DFT results

* Mg2CdTeSe2 in Cmc21, holes: HSE06 + SOC largest ratio of power factor to scattering time at room temperature 7.3 ×10¹⁰ W/(m K² s), largest ratio of power factor to scattering time at 600 K 16 ×10¹⁰ W/(m K² s), largest ratio of power factor to scattering time at 900 K 21 ×10¹⁰ W/(m K² s)
* GaAlSbAs in No. 160, mobile electrons: HSE06 + SOC (PF/τ)_max (300 K, abs(S) ≥ 100 μV/K) 0.75 ×10¹⁰ W/(m K² s), (PF/τ)_max (600 K, abs(S) ≥ 100 μV/K) 2.3 ×10¹⁰ W/(m K² s), (PF/τ)_max (900 K, abs(S) ≥ 100 μV/K) 4.7 ×10¹⁰ W/(m K² s)